{"compound": "SiH2(NHtBu)2 adsorbed on α-quartz SiO2(0001) with 9.7 geminal silanols per nm²", "system": "coverage 0.70 per nm², intact", "method": "r²SCAN+rVV10", "slab deformation energy [eV]": 0.38, "adsorbate deformation energy [eV]": 0.17, "adsorbate-surface interaction energy E_int at the adsorbed geometry [eV]": -1.43, "non-local van der Waals contribution to the adsorption energy [eV]": -0.49}
{"compound": "trifluoroacetylacetone (enol) adsorbed on amorphous HfO2 with 6.7 OH per nm²", "system": "coverage 0.84 per nm², intact", "method": "r²SCAN+rVV10", "remark": "one small patch, and a learned potential made the glass; at best metastable, as a reacted form is lower in r2SCAN+rVV10", "slab deformation energy [eV]": 0.30, "adsorbate deformation energy [eV]": 0.55, "adsorbate-surface interaction energy E_int at the adsorbed geometry [eV]": -2.17, "non-local van der Waals contribution to the adsorption energy [eV]": -0.61}
{"compound": "TiCl4 adsorbed on fluorinated α-Al2O3(0001), with 15.3 bridging F per nm²", "system": "coverage 0.73 per nm², intact", "method": "r²SCAN+rVV10", "slab deformation energy [eV]": 0.00, "adsorbate deformation energy [eV]": 0.00, "adsorbate-surface interaction energy E_int at the adsorbed geometry [eV]": -0.34, "non-local van der Waals contribution to the adsorption energy [eV]": -0.27, "change in zero-point vibrational energy on adsorption [eV]": 0.01, "largest harmonic wavenumber of the adsorbed species [cm-1]": 504}
{"compound": "ClF3 adsorbed on Si(100)-(2×1), with one NH2 and one H on each dimer, and every NH2 on the same side of the row", "system": "coverage 0.85 per nm², intact", "method": "r²SCAN+rVV10", "remark": "at best metastable, as a reacted form is lower in r2SCAN+rVV10", "slab deformation energy [eV]": 0.33, "adsorbate deformation energy [eV]": 0.59, "adsorbate-surface interaction energy E_int at the adsorbed geometry [eV]": -2.13, "non-local van der Waals contribution to the adsorption energy [eV]": -0.22, "change in zero-point vibrational energy on adsorption [eV]": 0.00, "largest harmonic wavenumber of the adsorbed species [cm-1]": 565}